PW91 run on CrFeO3 [R32], +2.25% biaxial strain in the (11-20) plane, other dimensions held finished: highest spin moment of any atom = 3.846 Bohr magnetons
PBE+U run on Ca1 Ge2 Mn1 O7 [No. 40] finished: highest spin moment of any atom = 2.820 Bohr magnetons
r²SCAN run on F7 Li3 Mn2 [No. 15] finished: highest spin moment of any atom = 4.610 Bohr magnetons
PBE run on Mn2FeSi12 [P-1] finished: highest spin moment of any atom = 1.480 Bohr magnetons
r²SCAN run on Ag1 Co1 F6 Mn1 [No. 150] finished: highest spin moment of any atom = 3.960 Bohr magnetons
r²SCAN run on Cs2 Fe1 O2 [No. 72] finished: highest spin moment of any atom = 3.510 Bohr magnetons
PBEsol run on CaMnSSe [Cm], +1.6% uniaxial strain along [100], other dimensions held finished: highest spin moment of any atom = 4.154 Bohr magnetons, strain energy = 1.469 meV/atom, uniaxial stress (+ tensile, − compressive) = 1.603 GPa
PBE+U run on Cu2 F14 Ni1 Zr2 [No. 12] finished: highest spin moment of any atom = 1.850 Bohr magnetons
PBEsol run on Mg1 Ni1 O6 Ti2 [No. 146], +1% (0001) biaxial strain finished: highest spin moment of any atom = 1.499 Bohr magnetons, strain energy = 2.392 meV/atom, ⟨σ∥⟩ (tension positive) = 3.972 GPa
PBE run on Ni1 Pt2 Sb2 [No. 72] finished: highest spin moment of any atom = 0.000 Bohr magnetons
PBEsol run on Mn1 S2 Zn1 [No. 8] finished: highest spin moment of any atom = 3.987 Bohr magnetons
SCAN run on Fe1 La1 O6 Sb2 [No. 146] finished: highest spin moment of any atom = 4.075 Bohr magnetons
PBEsol run on Cd1 Cr4 Mg1 Se8 [No. 216], spin-polarized, FM finished: highest spin moment of any atom = 2.800 Bohr magnetons
PBE run on Co3 Cr1 Ti2 [No. 194] finished: highest spin moment of any atom = 0.000 Bohr magnetons
PBE+U run on Ba1 F7 Fe1 In1 [No. 15] finished: highest spin moment of any atom = 3.770 Bohr magnetons
PBEsol run on F3 Li1 V1 [No. 148] finished: highest spin moment of any atom = 2.289 Bohr magnetons
PBE run on Cd1 Cu2 F8 Zn1 [No. 67] finished: highest spin moment of any atom = 0.708 Bohr magnetons, energy per atom referenced to the I422 atomic arrangement = -2.341 meV/atom
r²SCAN run on Li2AgVF6 [P21/c] finished: highest spin moment of any atom = 1.860 Bohr magnetons
PBE run on Hf3 Sn3 V2 [No. 193] finished: highest spin moment of any atom = 0.000 Bohr magnetons
PBEsol run on MnO [I-4m2], on the lattice of CoO finished: highest spin moment of any atom = 3.679 Bohr magnetons [experimental value: unstrained MnO (Fm-3m): ordered moment = 5 μB (for Mn, neutron diffraction)]
PBEsol run on Sr3Ru2O7 [I4/mmm], -4.5% uniaxial strain along [110] (remark: doubtful) finished: highest spin moment of any atom = 0.487 Bohr magnetons, strain energy = 7.895 meV/atom
PBE run on C1 Co2 Ta2 Ti2 [No. 119] finished: highest spin moment of any atom = 0.120 Bohr magnetons
PBE+U run on Mn1 Ni1 O5 Sr2 [No. 46] finished: highest spin moment of any atom = 3.650 Bohr magnetons
PBE run on cubic potassium hexabromorhenate (remark: not the ground state) finished: highest spin moment of any atom = 2.350 Bohr magnetons